Calculated properties

Sn2GeSi (Pmm2) (+1.5% biaxial strain in the (100) plane) was studied in PET-OMAD-S (machine-learned potential), where its ΔE vs. the undeformed cell equals 3.386 meV atom⁻¹ and its mean biaxial stress (tension positive) equals 1.314 GPa.

Within PET-MAD-S 1.6 (machine-learned potential), a sheet of Bi1 S6 Sb3 (+1% in-plane uniaxial strain perpendicular to the shortest lattice vector) is found to have a ΔE vs. the undeformed cell of 0.150 meV atom⁻¹ and a uniaxial stress as force per unit width (positive for tension) of 0.129 N/m.

Within CHGNet 0.3.0 (machine-learned potential), Al3 Ga1 N4 (P4̄3m) (applied [001]–[110] shear of +5.4%) is found to have a ΔE vs. the undeformed cell of 10.42 meV atom⁻¹ and a stress in shear of 5.541 GPa.

C8 Hf4 W3 Zr1 (Cm) ((001) plane strained biaxially by +2.4%) was studied in PBEsol (remark: doubtful), where its ΔE vs. the undeformed cell equals 23.74 meV atom⁻¹.